First-principles data

AlBN$_2$ (space group P$\bar{4}$m2), at 5 GPa; DFT-r2SCAN; volumetric strain: -1.741 %
GaAl$_4$N$_2$P$_3$ (space group I$\bar{4}$m2), -0.8% biaxial strain in the (001) plane; DFT-r2SCAN; wavenumber of the lowest-lying optical phonon at the Brillouin zone centre (negative if imaginary): 96.51 cm⁻¹